Computed values

- α-cristobalite SiO2(101) surface with 4.9 single silanol groups/nm², reaction O-InMe2* + tBuOH → O-InMe(OtBu)* + CH4 (co-reactant's ligand exchange; following O-H* + InMe3 → O-InMe2* + CH4; the grafted In is bonded to one O and one OH of the surface), 1.63 nm² supercell: rev-vdW-DF2//r2SCAN+rVV10 (remark: r2SCAN+rVV10 missed its lab check on barriers) activation barrier (from the adsorbed state) 1.25 eV, transition-state energy (relative to the separated reactants) 0.28 eV, reverse barrier (from the adsorbed products) 1.48 eV